Calculated properties

Formula  Symmetry  Case  Functional  Remark  (3-/2-) CTL above the VBM [eV]  (3-/2-) CTL below the CBM [eV]
scandium gallium nitride (ScGa7N8)  Cm  V_Ga defect, 4b (0.34, 0.25, 0.17)  HSE06  further charges may be stable  2.43  0.96